Computed values

α-gallium nitride, Ru_{i}, total magnetic moment 0 μB for q = +2 and 1 μB for q = +1 / r²SCAN + one-dimensional multiphonon theory with HSE06 coupling (remark: one charge is never the lowest (negative U); such values missed their lab check badly, and real capture can be far faster) / direct nonradiative multiphonon hole capture cross section at T = 300 K, initial charge state +1 2.3e-22 cm²
non-crystalline InGaZnO4 formed by cooling at 3 kelvin per picosecond, In atom (bonded to 6 O at 2.09 to 2.40 Å), non-defective cell, melt-quench realization 4 / LAK on r²SCAN geometries (remark: such values missed their lab check, which had only other elements; a learned potential made the glass) / indium-115 quadrupolar coupling C_Q -236 MHz
MoO2Cl2 adsorption on fluorinated rutile-phase SnO2(110) (4.7 F_t and 4.7 F_br per nm²), coverage 0.78 × 10¹⁴ cm⁻², molecular state / RPBE-D3//r²SCAN+rVV10 (remark: not checked against measurements; depends on the slab's thickness; at best metastable, as a reacted form is lower in r2SCAN+rVV10) / energy of adsorption, negative when adsorption is favorable -0.08 eV
sublimation Pr(C2H12B2N)3(s) → Pr(C2H12B2N)3(g) (C2H12B2N has SMILES [BH3-][N+]([BH3-])(C)C), chain-type crystal, SG P21/c, 4 f.u./primitive cell / PBE0-D4//rev-vdW-DF2 (remark: the same calculation in rev-vdW-DF2 missed its lab check on differences between like compounds) / static sublimation energy without vibrational contributions 205.1 kJ mol⁻¹ / subl. enthalpy (298 K, ΔE_static − 2RT approximation) 200.1 kJ mol⁻¹ / D4 contribution to ΔE_sub (static) 107.2 kJ mol⁻¹
pair of neutral Mg and Sc atoms in vacuum, zero of energy at infinitely separated atoms, lowest electronic state obtained / scalar-relativistic MP2 (remark: not checked against measurements) / interatomic potential at 0.15 Å 9024.5 eV / interatomic potential at 0.2 Å 5181.1 eV / interatomic potential at 0.25 Å 3248.7 eV / interatomic potential at 0.3 Å 2199.7 eV / interatomic potential at 0.35 Å 1579.5 eV / interatomic potential at 0.4 Å 1133.3 eV
diamond-cubic germanium, Ge_{i}, total magnetic moment 0 μB for q = +2 and 1 μB for q = +1 / r2SCAN meta-GGA (remark: one charge is never the lowest (negative U); one vibration describes it poorly; one charge would lose its carrier to a band; such values missed their lab check) / Huang-Rhys parameter for charge state +2, from the relaxed geometry of charge state +1 55 / energy of the effective phonon mode at charge +2, 1D configuration coordinate for the +2/+1 transition 17 meV / energy of the effective phonon mode at charge +1, 1D configuration coordinate for the +2/+1 transition 10 meV
reaction RuOF4(g) + 1/3 Al(CH3)3(g) → Ru(s) + 1/3 AlF3(g) + CF2O(g) + H2(g) + HF(g) / rev-vdW-DF2 (remark: this method missed its lab check, putting depositions too far uphill) / ΔE_elec of reaction -3.87 eV / Gibbs reaction energy at 200 °C, all gases at 1 bar each -5.17 eV / Gibbs reaction energy at 300 °C, all gases at 1 bar each -5.41 eV / Gibbs reaction energy at 400 °C, all gases at 1 bar each -5.64 eV
HfPtSi (space group Pnma), r2SCAN structure, axes b < a < c / r²SCAN + SOC + Boltzmann transport with a constant mean free path (remark: not checked against measurements; its Fermi surface is small, so slight doping could change this greatly) / relative resistivity change in a transverse magnetic field (orbital effect, averaged over three axes, B times mean free path of 100 T nm) 6.1 % / relative resistivity change in a transverse magnetic field (orbital effect, averaged over three axes, B times mean free path of 1000 T nm) 190 % / relative resistivity change from orbital motion in a longitudinal magnetic field, averaged over three axes at Bℓ = 100 T nm 0.97 % / relative resistivity change from orbital motion in a longitudinal magnetic field, averaged over three axes at Bℓ = 1000 T nm 10 %
monoclinic gallium oxide, O_{i}, q = -2, point group Cs / r2SCAN meta-GGA / average O–Ga bond length (3 bonds of the defect O, 80-site supercell, single k-point) 2.033 Å / net integrated spin magnetization 0 μ_B
Nb (space group Im-3m), jump of one solute Cu atom into a neighboring Nb vacancy, 2.86 Å jump with fractional vector 0.5, 0.5, 0.5 / r2SCAN meta-GGA (remark: not checked against measurements) / migration barrier 0.93 eV
parallel bilayer of PtSe2 on ZrS2 midway between AbC AbC and AbC BcA stacking, anion positions in capital letters, lowest plane first, strained to remove the lattice mismatch / HSE06-D3(BJ) on r²SCAN+rVV10 geometries (remark: not checked against measurements; sensitive to the layer spacing, which this method didn't relax) / stacking energy relative to AbC AbC 44.46 meV per unit cell
the gas-phase dissociation GaH(NH3) → Ga(NH3) + H / r²SCAN-D4//ωB97X-D3(BJ) (remark: not checked against measurements) / bond strength (BDE, 0 K) 2.77 eV
zinc-blende gallium arsenide, As_{Ga}, charge-state-specific ground-state geometry / HSE06 hybrid DFT / principal value of the isotropic elastic dipole tensor, P, for q = +2 and E_F = E_VBM (positive = expansive) 3.0 eV
clean Si(001) 2×1, reaction BH3(g) → BH2* + H* (dissociative adsorption; BH2 goes to the As atom and H to the Si atom) at the two atoms of one dimer (bare Si and bare As), 2.36 nm² surface cell / transition-state theory on r²SCAN+rVV10 (remark: this method missed its lab check on barriers; a barrierless path may exist; a higher saddle may lie on the way; the adsorbed state is at another site; the saddle may be that of another motion) / log10 k (s⁻¹) for barrier crossing from the adsorbed state, 400 °C 3.6 / log10 k (s⁻¹) for barrier crossing from the adsorbed state, 600 °C 5.8 / log10 k (s⁻¹) for barrier crossing from the adsorbed state, 800 °C 7.2 / log10 k (s⁻¹) for barrier crossing from the adsorbed state, 1000 °C 8.1
substitutional N at a site 4.1 Å below the Cu(111) surface, N moves off-site on relaxation / rev-vdW-DF2 (remark: this method missed its lab check on pure metals) / substitution energy of N for Cu (N referenced to gas-phase NH3 minus 3/2 H2, Cu to solid Cu) 3.45 eV
substitutional Ge at a site 3.0 Å below the Mo(100) surface / BEEF-vdW on rescaled rev-vdW-DF2 geometries (remark: the same calculation in rev-vdW-DF2 missed its lab check on pure metals) / reaction energy ΔE for host + Ge(s) → Ge-substituted host + Mo(s) -0.03 eV / segregation energy ΔE_seg referenced to a like site 4.6 Å beneath the surface (negative values favour this site) -0.48 eV
short-circuited metal-ferroelectric-metal capacitor of P4mm BaTiO3(001) with RuO2-terminated SrRuO3(001) as the metal, BaO-terminated film of 17 cation planes, cubic perovskite SrRuO3 electrodes coherently strained to the film, sharp interfaces, monodomain / RPBE on r²SCAN+rVV10 geometries (remark: the same calculation in r2SCAN+rVV10 missed its lab check; sensitive to spin; a band edge may be pinned at the Fermi level; includes any change in the interface's bonding) / change in electron Schottky barrier height on polarization reversal (P away from minus toward the electrode) 0.70 eV
gas-phase reaction Nb(NtBu)H(NEt2)2 → Nb(NtBu)(NEt2) + HNEt2 / ωB97M(2)//PBE0-D3(BJ) (remark: not checked against measurements; a ground state's spin is unsure) / reaction enthalpy ΔH_r at T = 298 K 318.6 kJ mol⁻¹
quartz (silica) (space group #154), Mg_{Si}–N_{O} center, charge +1, spin 1, about C1 symmetry, nucleus: O with 2 Si at 1.60 to 1.64 Å, 2.82 Å from the atom with the most spin / HSE06 hybrid DFT / smallest-magnitude principal value of the ¹⁷O hyperfine tensor -2.78 MHz / ¹⁷O HFC principal value A_ii (second largest in magnitude) -3.09 MHz / principal component of A(¹⁷O) with the largest absolute value -5.36 MHz / core spin-polarisation contribution to A_iso(¹⁷O) 0.43 MHz
vapor-phase oxidative addition reaction between Ir(acac)(CO)2 and HCl yielding IrH(acac)Cl(CO)2, acac: acetylacetonate / PBE0-D3(BJ)//ωB97X-D3(BJ) (remark: the same calculation in ωB97M-V missed its lab check on activation energies) / enthalpy barrier at 298 K with respect to the free reactants on the singlet potential energy surface 69.3 kJ mol⁻¹
Y-alloyed AlN in the layered hexagonal phase (layers held flat, 8.33% Y on cation sites, ordered in full columns along c), σ = 0, Al44Y4N48 supercell / DFT-LDA (remark: not checked against measurements) / ΔE relative to wurtzite 242.9 meV per formula unit
amorphous In-Ga oxide (In:Ga = 3:1), H atom (neighbours In at 1.73 Å (which has 5 O), In at 2.09 Å (5 O); nearest O at 2.39 and 2.69 Å) at an O vacancy holding one H (charge +1; as H on metal; the missing O was bonded to 4 In; nearest metals In at 2.1 Å, In at 2.2 Å, In at 2.3 Å, In at 3.0 Å and Ga at 3.3 Å) / HSE06 on r²SCAN geometries (remark: such values missed their lab check, which had only other elements; a learned potential made the glass) / ²H QCC (C_Q) 0.059 MHz / η_Q 0.50
pair of neutral C and Al atoms in vacuum, lowest state found, φ defined by V(r) = (Z_1Z_2e²/4πε_0r)φ(r) / scalar-relativistic r²SCAN (remark: not checked against measurements) / φ(r = 0.3 Å) 0.231 / φ(r = 0.35 Å) 0.190 / φ(r = 0.4 Å) 0.154 / φ(r = 0.45 Å) 0.126 / φ(r = 0.5 Å) 0.103 / φ(r = 0.6 Å) 0.0710
gas-phase dissociative electron attachment e⁻ + Sn(nBu)Cl2 → SnCl2⁻ + nBu / ωB97M-V//ωB97X-D3(BJ) (remark: not checked against measurements) / thermodynamic threshold (T = 0 K) -0.68 eV
HF2⁻-induced rupture of the Si–Cl bond of SiCl(OH)2-Cl in aqueous media, 1 M etchant, 3 more waters treated explicitly, associative channel / ωB97M-V/SMD//B3LYP-D4 (remark: this method missed its lab check; the change with temperature is unreliable) / Gibbs free energy barrier at 80 °C (largest rise from the reactants or any preceding minimum) 42.3 kJ mol⁻¹ / log10 of the Eyring rate constant per bond (s⁻¹) at 80 °C and 1 M etchant 6.6
surface reaction RhH* → Rh* + H* on the Al/Rh-terminated RhAl(110) surface / optB88-vdW//rev-vdW-DF2 (remark: the same calculation in rev-vdW-DF2 missed its lab check) / forward activation barrier from the adsorbed reactant 0.15 eV
the gas-phase dissociative ionization e⁻ + SOBr → SO⁺ + Br + 2 e⁻ / B2GP-PLYP-D3(BJ)//ωB97X-D3(BJ) (remark: not checked against measurements) / thermodynamic threshold (T = 0 K) 12.01 eV
W(110) (clean surface), reaction Mo(CO)6 → Mo(CO)5* + CO* at a full inhibitor layer of ethanol (bound by EtOH → C2H5O* + ½ H2; 6.7 per nm²), less one molecule per cell,, 1.48 nm² supercell / rev-vdW-DF2//r²SCAN+rVV10 (remark: not checked against measurements; the inhibitors move aside, over an unknown barrier; the reference layer relaxed to a lower form; the top may be a constrained point on the way into the layer) / transition-state energy referenced to the reactants at infinite separation 2.03 eV / transition-state energy difference between the inhibited and uninhibited surfaces (inhibited − uninhibited, each at its best site) 6.87 eV
the aqueous reaction H2SO4 + Si(OH)2(OSiH3)2 → Si(OH)2(OSiH3)(OS(O)2(OH)) + SiH3(OH), undissociated molecules at 1 mol/L in pure water, no explicit solvent / LC-ωPBE-D3(BJ)/SMD//B3LYP-D4 (remark: checked against only a few measurements) / Gibbs free energy change for the reaction at 25 °C 21.7 kJ mol⁻¹
In-Ga-Zn oxide (amorphous, 2:1:1 metal atomic ratio), In atom (neighbours O at 2.10, 2.11, 2.20 and 2.22 Å; H at 1.80 Å; nearest metal In at 3.28 Å; 1.8 Å from the defect) at an O vacancy holding one H (charge +1; as H on metal; the missing O was bonded to 3 In and 1 Zn; nearest metals In at 1.9 Å, In at 2.5 Å, Zn at 2.6 Å, In at 2.7 Å and In at 3.3 Å) / r²SCAN ΔSCF (remark: not checked against measurements; a learned potential made the glass; includes a lasting rearrangement of the glass; without the cell's charged background, about 0.2 eV higher per unit of positive charge) / In 3d BE shift vs. mean In BE of the defect-free film -0.11 eV
amorphous sp²-bonded BN, one H2 molecule / rev-vdW-DF2 on r²SCAN+rVV10 geometries (remark: not checked against measurements; the glass is a bond-switching model; for the intact gas, which may also react with the glass; in some cells the gas reacts beyond the saddle) / activation energy for permeation, from the gas phase to the top of the easiest path through the glass (median of 5 cells) 1.19 eV / median percolation barrier for diffusion through 5 glass cells, each measured from its deepest site 1.38 eV
RP-phase Sr3Hf2O7, (001) film at 0% biaxial strain, space group Cmc21, the ideal Ruddlesden-Popper cell's axes a ≤ b / PBEsol on r²SCAN+rVV10 geometries (remark: not checked against measurements) / average strontium Born charge along a 2.42 e / mean strontium dynamical effective charge along the b axis 2.42 e / mean Born effective charge Z*_cc of Sr 2.62 e / average hafnium Born charge along a 5.65 e / mean hafnium dynamical effective charge along the b axis 5.65 e / mean Born effective charge Z*_cc of Hf 5.23 e